Computed values

crystal  space group  method  remark  ΔE_mix vs. I4/mmm Cs2GeF2Cl4 and I4/mmm Cs2GeF2Br4 [meV atom⁻¹]
Cs2GeF2Br2Cl2  Fmmm  HSE  doubtful: the cell and its end members may not have kept one structure  1.981